pristine Mo(110), band of the symmetric C-H stretch of CH3 bonded to three Mo (one mode per cell) at the reacting site after the step GaMe3 → GaMe2* + Me*, 1.1 nm² cell | r2SCAN+rVV10 (remark: not checked against measurements; the product may have lower forms) | surface-normal component of the infrared intensity per cell 0.4 km/mol
α-cristobalite SiO2(101) with 4.9 single silanols per nm², band of the Hf-O stretch of OH bonded to Hf (the lower in wavenumber of 2 such; one mode per cell) at the reacting site after the step O-HfCl2(OH)* + H2O → O-HfCl(OH)2* + HCl (earlier: HfCl4 binds at O-H and loses Cl as HCl, then H2O replaces the grafted group's Cl with OH, releasing HCl), 1.6 nm² cell | r2SCAN+rVV10 (remark: not checked against measurements; the product may have lower forms) | surface-normal component of the infrared intensity per cell 0.8 km/mol